Cs2YbCl4 (I4/mmm), +0.75% biaxial strain in the (001) plane
functional: r²SCAN
lowest ω_opt(Γ) (< 0 if imaginary): 37.27 1/cm

In2CuPS2 (I-4m2)
functional: WC
lowest ω_opt(Γ) (< 0 if imaginary): 51.73 1/cm

Zn3Ba2S5 (Cmmm)
functional: GGA-PBEsol
lowest ω_opt(Γ) (< 0 if imaginary): -87.75 1/cm

InCu2Sc (Fm-3m), on the lattice of GdCu2In
functional: LDA+U
lowest ω_opt(Γ) (< 0 if imaginary): 83.06 1/cm

MoWTaAs3 (R3)
functional: r²SCAN
lowest ω_opt(Γ) (< 0 if imaginary): 121.1 1/cm

Pt3NiRu4P4 (P-43m)
functional: GGA-PBEsol
lowest ω_opt(Γ) (< 0 if imaginary): 67.23 1/cm

Ac2CaO4 (I4/mmm)
functional: HSE
lowest ω_opt(Γ) (< 0 if imaginary): -123.4 1/cm

AlCoRhZr (F-43m)
functional: HSE
remark: not the ground state
lowest ω_opt(Γ) (< 0 if imaginary): 176.6 1/cm